Q: What does r²SCAN give for a Ga atom (bonded to 4 O; 3.30 Å from the defect) at an O vacancy holding one H (charge +1; as H on metal; the missing O was bonded to 2 In and 2 Zn; nearest metals Zn at 2.0 Å, Zn at 2.0 Å, In at 2.1 Å, Zn at 3.2 Å and Ga at 3.3 Å) in amorphous InGaZnO4 (cooled at 270 K/ps) (remark: such values missed their lab check; a learned potential made the glass; includes a lasting rearrangement of the glass)?
A: The C_Q (e²qQ/h) of ⁷¹Ga is -14.3 MHz and the quadrupole asymmetry parameter η is 0.69.